Within hybrid DFT (HSE06), Rh_Si in β-trisilicon tetranitride (P6_3/m) (net spin moment: 1 μB for charge -4, 0 μB for charge -5) (remark: an unsure charge correction; such values missed their lab check) is found to have a luminescence band width at 0 K for capture of a hole by the defect with charge -5 of 0.53 eV. Within hybrid DFT (HSE06), Se_Si in diamond cubic elemental silicon (net spin moment: 1 μB for charge +1, 0 μB for charge 0) (remark: such values missed their lab check) is found to have a full width at half maximum of the emission band at 0 K for electron capture at charge +1 of 0.06 eV and a luminescence band width at 0 K for capture of a hole by the defect with charge 0 of 0.06 eV. Vanadium (V, which isn't a vacancy) on Ga's site in InGaZnO4 (P2/m) (with its cations ordered, net spin 0 μB at charge +2 and 1 μB at charge +1) was studied in DD-r2SCAN (remark: such values missed their lab check), where its full width at half maximum of the emission band at 0 K for electron capture at charge +2 equals 0.57 eV and its luminescence band width at 0 K for capture of a hole by the defect with charge +1 equals 0.50 eV. Within hybrid DFT (HSE06), the (Zr_Hf–H_i) defect complex in monoclinic hafnium(IV) oxide (P2_1/c) (total magnetic moment 1 μB for q = 0 and 0 μB for q = -1, metastable configuration at q = 0) (remark: one charge is never the lowest (negative U); such values missed their lab check) is found to have a full width at half maximum of the emission band at 0 K for electron capture at charge 0 of 0.64 eV. V_Si in zircon-type hafnium(IV) silicate (net spin moment: 2 μB for charge -2, 1 μB for charge -3) was studied in DFT (r2SCAN) (remark: one charge is never the lowest (negative U); the spin is unsure; such values missed their lab check), where its full width at half maximum of the emission band at 0 K for electron capture at charge -2 equals 0.45 eV. Ir on In's site in zinc-blende InP (F-43m) (net spin 0 μB at charge +2 and 1 μB at charge +1) was studied in hybrid DFT (HSE06) (remark: such values missed their lab check), where its full width at half maximum of the emission band at 0 K for electron capture at charge +2 equals 0.14 eV. Within hybrid DFT (HSE06), P_Al in α-aluminum(III) oxide (net spin moment: 1 μB for charge -1, 0 μB for charge -2) (remark: such values missed their lab check) is found to have a luminescence band width at 0 K for capture of a hole by the defect with charge -2 of 0.64 eV. Within DD-r2SCAN, W_Hf in monoclinic HfZrO4 (hafnium zirconate) (Pc) (net spin moment: 2 μB for charge 0, 3 μB for charge -1) (remark: the host also self-traps holes; such values missed their lab check) is found to have a luminescence band width at 0 K for capture of a hole by the defect with charge -1 of 0.48 eV.